DFT results

Crystal; Symmetry; System; Functional; Double donor level (2+/1+) above Ev [eV]; Double donor level (2+/1+) below Ec [eV]; Donor level (1+/0) above Ev [eV]; Donor ionization energy (1+/0) [eV]; Acceptor ionization energy (0/1−) [eV]; Acceptor level (0/1−) below Ec [eV]
h-BN; P63/mmc; interstitial Zn; r2SCAN+rVV10 with HSE06 band edges; 2.17; 3.34; 2.75; 2.77; 5.27; 0.25
luzonite-type In0.25Ga0.75P; -; point defect P_Ga; r2SCAN with HSE06 band edges; 0.94; 1.11; 1.20; 0.85; 1.66; 0.38